Simulation summary

Q: What does HSE06 give for rhombohedral In$_5$NP$_3$As(11$\bar{2}$0) surface (R3m) (slab thickness = 6.1 Å)?
A: The electron affinity is 4.1 eV.

Q: What does SOGGA11 give for tetragonal Ti$_4$CoRh (P4/mmm)?
A: The volume is 15 Å³ per atom.

Q: What does r2SCAN+SOC give for a tantalum dopant on a titanium site in L10 titanium monoaluminide (sublattice concentration 1/16) (remark: doubtful: it includes the strain energy of another functional's geometry)?
A: The substitution energy is 0.3 eV.

Task: estimate the HSE06 result for the (111) surface of L12 MnPd3 (Pm-3m) (6.7 Å film).
Answer: largest spin moment on one atom 4.509 μB

Q: What does HSE06 give for trigonal RhPd$_2$In$_6$(0001) surface (P$\bar{3}$m1) (slab thickness = 10.8 Å)?
A: The theoretical band gap is 0.0 eV.

Q: What does r2SCAN+D3(BJ) give for monoclinic MoReS$_3$Se (Cm)?
A: The lattice constant a is 12.67 Å, the lattice constant b is 3.182 Å, the lattice constant c is 5.531 Å, the density is 6.886 g/cm³, the mean distance to the nearest neighbour is 2.400 Å and the β of the conventional cell is 98.39 °.

Task: estimate the HSE06 result for monoclinic Cs$_2$PbZn$_2$S$_4$(010) surface (C2/m) (slab thickness = 8.1 Å).
Answer: ionization potential 4.6 eV

Task: estimate the HSE06 result for Yb4Os7Ge6 (Im-3m).
Answer: density of states within about 0.4 eV of the Fermi level 0.587 states/eV per atom

Task: estimate the GGA-PBEsol result for a thin film exposing the (10$\bar{1}$0) face of Ti$_6$NiAs$_2$ (around 12 Å in thickness, indices relative to the ordered structure's axes, outermost Ti exchanged for Zr).
Answer: mean distance to the nearest neighbour 2.518 Å, height between the outermost atoms 10.82 Å and distance from a replaced site to the nearest atom of the rest of the film 2.679 Å

Q: What does LDA give for arsenopyrite-type FeAsSe(010) surface (slab thickness = 5.8 Å) (remark: doubtful: it includes the strain energy of another functional's geometry)?
A: The surface energy is 1.4 J/m².

Task: estimate the GGA-PBEsol result for Sr4CuAg3Zn2 (Cm).
Answer: density 5.656 g/cm³, mean distance to the nearest neighbour 2.837 Å, lattice constant a 7.488 Å, lattice constant b 9.555 Å, lattice constant c 7.464 Å and β of the conventional cell 107.2 °

Task: estimate the r2SCAN+D3(BJ) result for tetragonal BeZn$_3$Te$_4$ (I$\bar{4}$2m).
Answer: energy of formation -0.5 eV per atom

Q: What does PBEsol+SOC give for the (010) surface of WCrO4 (Cmmm) (6.7 Å film) (remark: not the ground state)?
A: The net moment is 0.6 μB per atom.

Q: What does GGA-PBEsol give for a chlorine dopant on a sulfur site in tetragonal Cu$_2$ZnAsS$_4$ (I$\bar{4}$2m) (sublattice concentration 1/16)?
A: The density of states within about 0.4 eV of the Fermi level is 0.273 states/eV per atom.

Q: What does MACE-MPA-0 (machine-learned potential) give for orthorhombic Y$_6$Bi$_2$SbO$_6$ (Fmmm)?
A: The volume is 20 Å³ per atom.

Q: What does r2SCAN0 give for Sn substituting for Tl in PdTl2F6 (Fm-3m) (1 in 8)?
A: The theoretical gap between filled and empty levels is 3.681 eV, the net spin moment of the cell is 1 μB and the largest spin moment on one atom is 0.683 μB.

Task: estimate the r²SCAN result for the (110) surface of Nb5CrMn4 (P4/mmm) (6.4 Å film).
Answer: net moment 0.7 μB per atom

Q: What does r2SCAN+SOC give for the (10-11) surface of RhPt2Sn4 (R-3m) (3.6 Å film) (remark: doubtful: the k-mesh, or the interpolation on it, may be too coarse)?
A: The work function is 4.5 eV.

Task: estimate the GAM result for a thin film exposing the (100) face of BaPt$_2$Zn$_4$ (around 8 Å in thickness, indices relative to the ordered structure's axes, outermost Zn exchanged for Cd).
Answer: density of states within about 0.2 eV of the Fermi level 0.363 states/eV per atom

Q: What does HSE12s give for a vanadium dopant on an arsenic site in cubic Cu$_3$AsS$_4$ (P$\bar{4}$3m) (sublattice concentration 1/4) (remark: doubtful: the average over energy may be far from the value at the Fermi level itself, and can even change the other way)?
A: The density of states within about 0.4 eV of the Fermi level is 0.010 states/eV per atom.

Task: estimate the HSE06 result for the (100) surface of ScRu2Ga2 (P4/mbm) (7.0 Å film).
Answer: theoretical band gap 0.0 eV

Q: What does r2SCAN+SOC give for a scandium dopant on a molybdenum site in WC-type molybdenum mononitride (5.56% Sc doping)?
A: The density of states within about 0.4 eV of the Fermi level is 0.515 states/eV per atom.

Task: estimate the SevenNet-0+D3(BJ) (machine-learned potential) result for ScTiTaO6 (P42nm).
Answer: energy of formation -3.2 eV per atom

Task: estimate the vdW-DF-cx result for orthorhombic Ti$_3$Ni$_4$Ge$_2$Si$_2$ (Immm).
Answer: theoretical band gap 0.0 eV